Within scalar-relativistic ωB97M-V, an isolated pair of neutral Se and Pd atoms (lowest electronic state found, relative to the separate atoms) (remark: not checked against measurements; the basis may hold a barely bound electron too tightly) is found to have an interaction energy (0.35 Å apart) of 6431.4 eV. a free pair of neutral helium and cobalt atoms (lowest state identified, atoms colliding head-on, vs. initial relative kinetic energy) was studied in scalar-relativistic MP2 (remark: not checked against measurements), where its distance of closest approach (at 1000 eV) equals 0.2203 Å and its distance of closest approach (at 3000 eV) equals 0.1198 Å.